| formula | symmetry | case | functional | remark | smallest-magnitude principal value of the ¹⁹³Ir hyperfine tensor [MHz] | principal value of A(¹⁹³Ir) of intermediate magnitude [MHz] | iridium-193 hyperfine tensor eigenvalue with the largest absolute value [MHz] |
|---|---|---|---|---|---|---|---|
| α-quartz SiO2 | P3221 | Ir on Si's site, charge -1, spin 1, about C2 symmetry, nucleus: Ir with 4 O at 1.94 to 1.95 Å, part of the defect and with the most spin | HSE06 | transition-metal guests' couplings missed their lab check; much of the isotropic part may be the PAW potential's error; the PAW potential made test molecules' isotropic parts too large; the orbital term is left out, and may be large; the isotropic part lacks core polarization; in a test radical the isotropic part was over 25% off the all-electron value | -54.2 | -69.9 | -82.4 |